Simulation summary

compound, space group, case, functional, remark, result
an O vacancy with added H near the interface of HfO2 on Si(001), -, "0.3 Å into the amorphous HfO2 from interface 1, the upper (001) face of Si against HfO2", TASK, one site in one model; the passivant doesn't stay bonded at the defect; its depth differs with its charge; the same calculation in HSE06 missed its lab check, "trap energy E_T − E_V for the +1/-1 transition, referenced to the Si valence band 0.96 eV"
clean Cu(111), -, "reaction [C6H5S]* + RuO4 → [C6H5S]ORuO3* at a full inhibitor layer of benzenethiol (bound by PhSH → C6H5S* + ½ H2; 5.4 per nm²), less one molecule per cell,, lateral cell area 1.48 nm², under 10 Pa of gas", transition-state theory on rev-vdW-DF2//r2SCAN+rVV10, "not checked against measurements; from a constrained structure, not a true saddle; the adsorbed precursor is ionized, so this holds only at about one per cell; the rate leaves out the wait in a deeper state, so may be far too fast; the top may be a constrained point on the way into the layer; with estimated vibrations", "log10 of the first-order rate constant for reaction of the adsorbed species, in s⁻¹, at 250 °C 2.6"
a-SiO2 (4.1 OH/nm²), -, "band of the antisymmetric C-H stretch of CH3 bonded to Si (6 modes per cell) at the reacting site after the step O-H* + SiMe3Cl → O-SiMe3* + HCl, 1.5 nm² per periodic cell", PBEsol, "not checked against measurements; one small patch, and a learned potential made the glass; the product may have lower forms", infrared intensity per cell for polarization perpendicular to the surface 5.0 km/mol
GeNb3S6, "P63/mcm, no. 193", geometry optimized at the r²SCAN level, r2SCAN + SOC + Boltzmann transport with a constant mean free path, not checked against measurements, "Δρ_⊥/ρ_0 (orbital, averaged over three axes, Bλ = 100 T·nm) 2.9 %; Δρ_⊥/ρ_0 (orbital, averaged over three axes, Bλ = 1000 T·nm) 71 %; orbital Δρ/ρ (B ∥ I, three-axis average, Bℓ = 100 T nm) 0.059 %; orbital Δρ/ρ (B ∥ I, three-axis average, Bℓ = 1000 T nm) 0.54 %"
gaseous Hf(SiCl3)Cl3, -, name: trichloro(trichlorosilyl)hafnium, binary-encounter-Bethe (BEB) theory on Hartree-Fock orbitals with an ωB97M-V threshold, not checked against measurements; Hartree-Fock's electronic state may differ from DFT's, total electron ionization cross section at 10 eV 0.0116 Å²; total electron ionization cross section at 12 eV 0.337 Å²; total electron ionization cross section at 15 eV 2.09 Å²; total electron ionization cross section at 20 eV 8.09 Å²; total electron ionization cross section at 30 eV 16.0 Å²; total electron ionization cross section at 50 eV 22.3 Å²
clean (10-10)-oriented AlN surface, -, "surface Al atom (bonded to 3 N, and to C of the adsorbate; 0.1 Å above the adsorbate-free surface's top heavy atom) beside reacted CF2 (split into CF (on Al and N) and F (on Al)), coverage = 1.08/nm2", HSE06 ΔSCF on r2SCAN+rVV10 geometries, "its lab check passed, but had no case like this; its calibration, in a metal, may not carry over; other products may be lower", Al 2p3/2 XPS binding energy referred to the vacuum level of the surface before adsorption and calibrated to a single measured peak 78.38 eV
"In-Ga-Zn oxide (amorphous, 5:1:6 metal atomic ratio)", -, "Ga atom (neighbours O at 1.86, 1.91, 1.94, 1.95 and 2.14 Å; nearest metal Zn at 2.89 Å), quenched sample no. 2, free of defects", HSE06 ΔSCF on r2SCAN geometries, not checked against measurements; a learned potential made the glass, ΔBE(Ga 2p) relative to the Ga mean in the defect-free film 0.08 eV
clean W(110), -, "tetrakis(tert-butoxo)hafnium adsorbed on a full inhibitor layer of 3-hexyne (bound by hexyne → C6H9* + ½ H2; 3.4 per nm²), less one molecule per cell,, lateral cell area 1.48 nm², under 10 Pa of gas", transition-state theory on rev-vdW-DF2//r2SCAN+rVV10, not checked against measurements; its electronic state is in doubt; with estimated vibrations, "lg θ_eq for molecular adsorption at 250 °C, with no reactions considered -9.4"
"isolated Pd atom on defective free-standing ML 1H-TaS2 (one V_S, upper S sublayer)", -, adsorption site on approach from below, rev-vdW-DF2, the same calculation in r2SCAN+rVV10 missed its lab check, height relative to the layer mid-plane (negative below) -1.49 Å
cubic diamond (carbon), -, "substitutional niobium atom, within the relaxation time approximation at 300 K, 1 × 10^20 defects per cm^3, each with charge -1 and 2 unpaired electrons, no scattering by free carriers", PBEsol (partly with r2SCAN force constants) + T-matrix and Boltzmann transport, "the same calculation in r2SCAN missed its lab check on dopants that give free carriers; leaves out scattering by the defect's spin or reorientation; from a small supercell, whose images affect the defect strongly", frequency below which phonons carry 50% of the heat 11 THz; phonon MFP at 50% thermal conductivity accumulation 170 nm
(0001)-oriented α-Al2O3 with its surface hydroxylated to 15.3 bridging OH per nm², -, "surface O atom (bonded to H and 2 Al, and to Hf of the adsorbate; donating an H bond to O; level with the adsorbate-free surface's top heavy atom) beside the adsorbed product of the step O-H* + O-HfCl3* → (O)2HfCl2* + HCl (earlier: HfCl4 binds at O-H and loses Cl as HCl), coverage = 0.73/nm2", r2SCAN ΔSCF on r2SCAN+rVV10 geometries, "its lab check passed, but had no case like this; the product may have lower forms", O 1s XPS binding energy referred to the vacuum level of the surface before adsorption and calibrated to a single measured peak 535.68 eV; O 1s relative binding energy (substrate line set to zero) 1.44 eV; ΔBE_initial(O 1s) vs. substrate peak 0.75 eV; O 1s core-level shift from the substrate line (final-state part only) 0.69 eV
amorphous-phase Ga2O3, -, "Ga atom (bonded to 4 O; 2.92 Å from the defect) at interstitial H (charge -1; as H on metal; nearest metals Ga at 1.5 Å, Ga at 2.9 Å, Ga at 2.9 Å, Ga at 3.0 Å and Ga at 3.3 Å)", r2SCAN, such values missed their lab check; a learned potential made the glass; usually not the lowest form at this charge, ⁷¹Ga quadrupolar coupling constant C_Q -21.7 MHz; EFG tensor asymmetry 0.24
silicon-I, -, "gold in an interstitial position, net spin moment: 0 μB for charge +1, 1 μB for charge 0", HSE06, one charge is never the lowest (negative U), (+/0) charge transition level above the VBM 0.96 eV; (+/0) charge transition level below the CBM 0.18 eV
free-standing (100) slab of polar orthorhombic (Pca21) ZrO2 with 6 cation layers, -, "polar axis along c, 2 HF adsorbed on each surface per 26 Å² cell", r2SCAN+rVV10, not checked against measurements, average cation Bader charge in cation layer 1 from the surface (averaged over both surfaces) 2.73 e; average cation Bader charge in cation layer 2 from the surface (averaged over both surfaces) 2.68 e; average cation Bader charge in cation layer 3 from the surface (averaged over both surfaces) 2.68 e
"OH-containing amorphous SiO2 (OH/Si molar ratio 1/6, cell composition Si36O75H6)", -, one HF molecule, r2SCAN+rVV10, not checked against measurements; the glass is a bond-switching model; in some cells a lower path may be missing, "median permeation activation energy E_P (5 cells, maximum along the most favorable pathway through the glass, measured from the free gas) -0.04 eV; gas permeation activation barrier with zero-point vibrational energy (free gas to the highest point on the easiest path through the amorphous matrix, median for 5 cells) 0.04 eV; diffusion energy barrier ΔE_diff (top of the easiest pathway through the glass, with the lowest-energy site as zero), median value for 5 cells 0.63 eV; ZPE-corrected diffusion barrier (highest point on the lowest-barrier path through the glass, relative to the most stable site, median of 5 cells) 0.64 eV"
interstitial O in a stack of amorphous HfO2 between TiN(001) electrodes, -, "9.0 Å from the electrode's outer plane at interface 1, in the amorphous HfO2, 8.6×10¹³ per cm²", r2SCAN, one site in one model; includes a wider rearrangement of the stack; a lone defect's would differ; only one void was searched; not checked against measurements, "formation energy with E_F at the electrode Fermi level, relative to O2 molecules -3.93 eV"
Al adatom on the Al/Au-terminated (10-1) surface of P21/m AuAl, -, "cut: ideal, termination: lowest energy, cell angle β: 92°", RPBE, not checked against measurements; may depend on the cell's size; this ideal face wouldn't be stable in equilibrium, "effective formation energy for the stoichiometric composition of the bulk at 300 °C, relative to that bulk -0.10 eV"
3R-indium monoselenide, -, "molybdenum in an interstitial position, best-case growth conditions for incorporation, μ_Mo = 0 eV with the elemental standard state as zero", r2SCAN+rVV10 with HSE06 band edges, a lower state may be missing; not checked against measurements, formation energy in the +2 charge state with the Fermi level at the valence band maximum 1.93 eV; formation energy in the +1 charge state with the Fermi level at the valence band maximum 2.62 eV; defect formation energy with E_F halfway between the VBM and CBM 3.09 eV
"In-Ga-Zn oxide (amorphous, 2:1:2 metal atomic ratio)", -, "O atom (bonded to 3 In; 2.96 Å from the defect) at an O vacancy holding two H (charge 0; as two H on metals; the missing O was bonded to 2 In, 1 Ga and 1 Zn; nearest metals Zn at 1.9 Å, In at 2.2 Å, Ga at 2.3 Å, In at 2.6 Å and Zn at 3.1 Å)", LAK on r2SCAN geometries, such values missed their lab check; a learned potential made the glass; includes a lasting rearrangement of the glass, ¹⁷O NMR quadrupolar coupling parameter C_Q 5.14 MHz
the gas-phase ligand exchange ZrCl4 + AlH(CH3)2 → ZrHCl3 + Al(CH3)2Cl, -, -, r2SCAN-D4//ωB97X-D3(BJ), not checked against measurements, enthalpy change of the reaction at 298 K 30.6 kJ mol⁻¹
clean Mo(110), -, "reaction [C5H7O2]* + Ru(tmm)(CO)3 → [C5H7O2]Ru(tmm)(CO)2* + CO (Ru(tmm)(CO)3 = tricarbonyl(trimethylenemethane)ruthenium) at a full inhibitor layer of acetylacetone (enol) (bound by Hacac → C5H7O2* + ½ H2; 3.3 per nm²), lateral cell area 1.54 nm², under 10 Pa of gas", transition-state theory on rev-vdW-DF2//r2SCAN+rVV10, not checked against measurements; a higher saddle may lie on the way; an unconfirmed saddle; with estimated vibrations, "log10 of the first-order rate constant for reaction of the adsorbed species, in s⁻¹, at 250 °C -16.0"
"a-SiOCN (11 at.% H, Si40O40N18C10H14 supercell)", -, one Ne atom, r2SCAN+rVV10, not checked against measurements; the glass is a bond-switching model, "binding energy at the deepest site in the host (free gas as zero, negative if bound, median across 5 cells) -0.15 eV; zero-point-corrected solution energy at the lowest-energy site (gas-phase reference, negative when bound, median over 5 cells) -0.14 eV"
gas-phase reaction HfCp2I2 → HfCp2I + I, -, -, a collision-limit estimate on ωB97M(2)//PBE0-D3(BJ), not checked against measurements, log10 of the upper-bound first-order rate constant (s⁻¹) in the high-pressure limit at 200 °C -17.5; log10 of the upper-bound first-order rate constant (s⁻¹) in the high-pressure limit at 300 °C -11.5; log10 of the upper-bound first-order rate constant (s⁻¹) in the high-pressure limit at 400 °C -7.3
MgCl2 surface with (10-14) orientation, -, "reaction Mg* + 2 Cl* + CH3OH(g) → Mg vacancy + MgCl(OCH3)(g) + HCl(g) at a top Mg atom (originally bonded to 5 Cl), 1.56 nm² slab cell", rev-vdW-DF2//r2SCAN+rVV10, r2SCAN+rVV10 missed its lab check on which materials etch, overall reaction energy per atom removed 3.85 eV